Computed values

formula; space group; case; functional; remark; result
Rb2P3; Fmmm; electrons; HSE06 + spin-orbit coupling; -; "Seebeck coefficient at 300 K (doping 1e+18 per cm³) -452 μV/K; Seebeck coefficient at 300 K (doping 1e+19 per cm³) -261 μV/K; Seebeck coefficient at 300 K (doping 1e+20 per cm³) -121 μV/K; Seebeck coefficient at 300 K (doping 1e+21 per cm³) -50 μV/K"
Ti2InC MAX phase; -; p-type transport; HSE06 + spin-orbit coupling; -; "Seebeck coefficient at 300 K (doping 1e+18 per cm³) 8 μV/K; Seebeck coefficient at 300 K (doping 1e+19 per cm³) 8 μV/K; Seebeck coefficient at 300 K (doping 1e+20 per cm³) 8 μV/K; Seebeck coefficient at 300 K (doping 1e+21 per cm³) 7 μV/K"
K2ThF6; P-62m; holes; HSE06 + spin-orbit coupling; The holes are so heavy that they may hop rather than move in bands, which the calculation assumes; "Seebeck coefficient at 300 K (doping 1e+18 per cm³) 772 μV/K; Seebeck coefficient at 300 K (doping 1e+19 per cm³) 574 μV/K; Seebeck coefficient at 300 K (doping 1e+20 per cm³) 376 μV/K; Seebeck coefficient at 300 K (doping 1e+21 per cm³) 176 μV/K"
Si2Te; Cmcm, no. 63; electron transport; r2SCAN + spin-orbit coupling; The undoped crystal's own electrons and holes change the coefficient by 10 μV/K or more up to 10²⁰ per cm³ at 300 K, up to 10²⁰ at 600 K and up to 10²¹ at 900 K, and the second set's often at heavier doping and lower temperature too. Those values, of which some even have their sign reversed, hang on the overlap, and on giving electrons and holes the same relaxation time. r2SCAN can close a real gap. HSE06 gives these bands a gap of 0.05 eV; Seebeck coefficient at 300 K (doping 1e+19 per cm³) 9 μV/K
HfP2 (hafnium diphosphide); Pnma, no. 62; electron transport; r2SCAN + spin-orbit coupling; The undoped crystal's own electrons and holes change the coefficient by 10 μV/K or more up to 10²¹ per cm³ at 300 K, up to 10²¹ at 600 K and up to 10²¹ at 900 K, and the second set's often at heavier doping and lower temperature too. Those values, of which some even have their sign reversed, hang on the overlap, and on giving electrons and holes the same relaxation time. r2SCAN can close a real gap. HSE06 gives these bands no gap; "Seebeck coefficient at 300 K (doping 1e+18 per cm³) 1 μV/K; Seebeck coefficient at 300 K (doping 1e+19 per cm³) 2 μV/K; Seebeck coefficient at 300 K (doping 1e+20 per cm³) 2 μV/K"
WGe2 (tungsten digermanide); Pnma, no. 62; p-type transport; r2SCAN + spin-orbit coupling; The undoped crystal's own electrons and holes change the coefficient by 10 μV/K or more up to 10²¹ per cm³ at 300 K, up to 10²¹ at 600 K and up to 10²¹ at 900 K, and the second set's often at heavier doping and lower temperature too. Those values hang on the overlap, and on giving electrons and holes the same relaxation time. HSE06 gives these bands no gap; Seebeck coefficient at 300 K (doping 1e+18 per cm³) 7 μV/K
Ba2ZnZrS5; Cmc21, no. 36; p-type transport; HSE06 + spin-orbit coupling; -; Seebeck coefficient at 300 K (doping 1e+21 per cm³) 61 μV/K
W3MoS8; P-6m2, no. 187; electron transport; r2SCAN + spin-orbit coupling; The undoped crystal's own electrons and holes change the coefficient by 10 μV/K or more up to 10¹⁸ per cm³ at 900 K, and the second set's often at heavier doping and lower temperature too. Those values hang on the gap, and on giving electrons and holes the same relaxation time. r2SCAN usually makes a gap too narrow. HSE06 gives these bands a gap of 1.29 eV; Seebeck coefficient at 300 K (doping 1e+21 per cm³) -55 μV/K